## Sn2HgBi2 (space group P4/mbm)
r2SCAN results
volume: 30.7 Å³/atom

## (10-10)-oriented UAu2 surface (space group P6/mmm), 12.4 Å thick layer
rVV10 results
remark: not the ground state
density of states within about 0.2 eV of the Fermi level: 1.563 states/eV per atom
spin polarisation near the Fermi level: 68.97 %
largest spin moment on one atom: 2.499 μB

## SrO2 (space group C2/c), (010) surface, 5.7 Å film
HISS results
ionization energy: 4.08 eV

## AlB3N4 (space group P-43m), N_i (q = 0), supercell size: 32 atoms
MN15 results
remark: doubtful
calculated widest gap near the Fermi level: 3.562 eV

## LuPt2Si2 (space group P4/nmm), Sc substituting for Lu, 1 in 8
HSE06 results
remark: doubtful: it includes the strain energy of another functional's geometry
substitution energy: 0.37 eV

## cryolite-type Na3VF6
SOGGA results
largest spin moment on one atom: 1.853 μB

## Sc4AsS3 (space group I4/mmm)
optB88-vdW results
density of states within about 0.4 eV of the Fermi level: 0.498 states/eV per atom

## (010)-oriented LaScC surface (space group Pmmn), 9.2 Å thick layer
r²SCAN+SOC results
remark: doubtful: it includes the strain energy of another functional's geometry
surface energy: 0.91 J/m2

## (110)-oriented La2Ti2O7 surface (space group C2/m), 11.6 Å thick layer
PBEsol results
ionization energy: 6.11 eV

## (11-20)-oriented Hf3ZrC2N2 surface (space group R3m), 4.8 Å thick layer
r²SCAN+SOC results
work function: 3.33 eV

## Sc5MoN6 (space group C2/m)
rev-vdW-DF2 results
remark: doubtful: it includes the strain energy of another functional's geometry
formation energy: -1.90 eV/atom

## PtAg3HgCu3 (space group Pmmm)
HSE06 results
remark: doubtful: it includes the strain energy of another functional's geometry
energy of mixing from PtHg4Cu3 and PtAg4Cu3 in the Pmmm structure: -9.082 meV/atom